| formula | space group | case | theory | remark | result |
|---|---|---|---|---|---|
| the gas-phase reaction GaH2(OH) → GaH + H2O | - | - | PBE0-D3(BJ) | not checked against measurements | enthalpy of activation, ΔH‡, at T = 298 K for one step 231.6 kJ/mol; activation entropy ΔS‡ at T = 298 K and p = 1 bar for a single step 10 J/(mol K) |
| (Sr, Zr)-codoped w-AlN with Sr on 25% and Zr on 25% of cation sites | - | zero pressure, one Al24Sr12Zr12N48 SQS | LDA | - | ε⊥(0) relative to c at fixed strain 13.39; εzz (static, z ∥ c) at constant strain 16.82 |
| CoSi2 (cobalt disilicide) | Fm-3m | suspended (110)-oriented film, 1.13 nm in thickness,, 6 atomic layers thick, [1-10] transport direction, T = 300 K | RPBE on rescaled r2SCAN geometries | not checked against measurements | ballistic conductance per unit width G/W 9.42 G₀/nm; area-specific ballistic conductance G_bal/A 0.639 ×10¹⁵ S/m²; ratio of ballistic conductance per cross-sectional area to that of the bulk 0.816; relative conductivity σ/σ_bulk (constant-τ approximation, same τ for both) 0.638 |
| a-InGaZnO4 at a low density of 4.75 g/cm³ | - | Zn atom (bonded to 3 O and 1 H; to 4 O without the defect; 2.14 Å from the defect) at an O vacancy holding one H (charge +1; as H on metal; the missing O was bonded to 1 Ga and 3 Zn; nearest metals Ga at 1.7 Å, Zn at 2.0 Å, Zn at 2.3 Å, Zn at 2.6 Å and Ga at 3.8 Å) | LAK on r2SCAN geometries | such values missed their lab check; a learned potential made the glass | ⁶⁷Zn NMR quadrupolar coupling parameter C_Q 43.8 MHz |
| Li interstitial in a-Ti37Al27C36 | - | atom relaxed after insertion at the largest voids, unweighted mean over sites | r2SCAN | a learned potential made the glass | local moment on the Li atom at the top of the lowest migration barrier 0.0 μB; distance between Li and the closest neighboring atom at the saddle point of the lowest-barrier jump 2.14 angstrom |
| isolated system of one neutral manganese atom and one neutral arsenic atom | - | lowest state found, impact parameter b = 0, vs. Ecm | scalar-relativistic CCSD(T) | not checked against measurements | distance of closest approach at 1 eV 1.889 angstrom; distance of closest approach at 3 eV 1.744 angstrom; distance of closest approach at 10 eV 1.517 angstrom; distance of closest approach at 300 eV 0.782 angstrom; distance of closest approach at 1000 eV 0.545 angstrom |
| GaN(0001) with every outermost Ga singly capped (OH:H2O = 3:1), following OH → Cl ligand exchange at 1.0 nm⁻² | - | reaction OH(surface) + 1/2 Cl2(g) → Cl(surface) + 1/2 O2(g) + 1/2 H2(g), surface area of 1.05 nm² per cell | r2SCAN+rVV10 | not checked against measurements; the polar slab has an unscreened field; the starting surface has a lower form | average reaction energy from zero to this coverage 0.87 eV |
| the gas-phase reaction MgCp2 + NH3 → MgCp(NH2) + CpH | - | - | ωB97M-V//PBE0-D3(BJ) | not checked against measurements | enthalpy of reaction at 298 K 96.2 kJ/mol; ΔG (298 K, 1 bar) 78 kJ/mol; ΔG (500 K, 1 bar) 64 kJ/mol; ΔG (700 K, 1 bar) 51 kJ/mol |
| glassy AlF3 | - | reaction Al* + 3 F* + HCl(g) → Al vacancy + AlF2Cl(g) + HF(g) at a top Al atom (originally bonded to 5 F), surface area of 1.39 nm² per cell | r2SCAN+rVV10 | this method missed its lab check on which materials etch; one site of one small amorphous model | overall reaction energy per removed atom 4.60 eV |
| SiOₓ glass (x = 1.75, simulated as Si40O70) | - | reaction Si-O + HF → Si-F + H-O of one molecule with one Si-O bond, at one 1.63 Å bond picked as typical, with the attacked Si bonded to 3 O and 1 Si, and the leaving O to 2 Si at an angle of 147° to the bond, at the transition state | r2SCAN+rVV10 | the glass is a bond-switching model; the attacked bond doesn't fully break | imaginary frequency (rest of the glass fixed) 204 cm-1; separation between the Si under attack and the departing O 1.86 angstrom; distance between the attacked Si and the F of the molecule 1.97 angstrom; r(F_mol···H_transferred) 1.43 angstrom; distance of the transferred hydrogen atom from the leaving oxygen atom 1.05 angstrom |
| pristine NiAl (110) facet | - | Mo atom (bonded to 6 C) of intact adsorbed Mo(CO)6, θ = 1.08 nm⁻² | r2SCAN ΔSCF on r2SCAN+rVV10 geometries | its lab check passed, but had no case like this; its calibration, in a metal, may not carry over; at best metastable, as a reacted form is lower; less sure for a transition metal in a compound | Mo 3d5/2 binding energy (referenced to the Fermi level, calibrated to one measured line) 228.60 eV |
| CH3F* → CH3* + F* on W(110) | - | - | rev-vdW-DF2 | - | transition-state C–F bond length for the bond being broken 1.92 angstrom; ν‡ (magnitude of the imaginary frequency, fixed slab) 497 cm-1; net atomic Bader charges summed over the adsorbate in the transition state -0.37 e; zero-point energy correction to the forward activation energy -0.12 eV |